1. AsTe(311) surface (space group Fm-3m): r²SCAN work function 4.39 eV
2. BiFe(BO3)2 (space group R-3): r2SCAN+U bulk modulus 159 GPa
3. La2NiSb (space group Pnma): r2SCAN+rVV10 largest atomic moment 0.06 μB, magnetisation 0.00 T, size of the spin polarisation at Fermi level 0.00 %
4. Sr3Ga2As4 (space group C2/c), (10-1) surface: the study of adsorption in HSE06+D4 (starting from r2SCAN's structures) adsorption energy of CO by HSE06+D4 -0.44 eV
5. Sc5Ir3 (space group P6_3/mcm): r²SCAN bulk modulus 115 GPa
6. Gd3RuO7 (space group Cmcm): r2SCAN+rVV10 shear modulus 82 GPa, Young's modulus 208 GPa
7. IrGe4 (space group P3_121): r²SCAN volume 17.5 Å³/atom
8. PbMg7Zn56O64 (space group Cm): HSE calculated band gap with spin-orbit coupling 1.83 eV